First-principles data

Crystal; Space group; System; Theory; Result
tetragonal MgH(BH₄); #82; -; r2SCAN meta-GGA; ion-clamped dielectric constant (r²SCAN) 2.33
PbICl; P4/nmm; gap: HSE06, wavelength: 589, thickness: 500; an independent-particle absorption spectrum (r2SCAN+rVV10, shifted to HSE06's gap); "calculated energy of the absorption threshold above the fundamental gap 0.10 eV; polarization-dependent absorption edge shift 0.13 eV; α at λ = 589 nm 0.00 per μm; theoretical maximum solar cell efficiency for a film 500 nm thick 1.0 %; refractive index n (λ = 589 nm) 2.72; double refraction for 589 nm light 0.125"
rhombohedral Rb₂Ac₃AsS₄; #166; -; HSE06 hybrid DFT; calculated direct gap Eg^dir 2.14 eV
trigonal cesium mercury chloride (CsHgCl₃); #152; -; r2SCAN+rVV10; calculated energy band gap 1.6 eV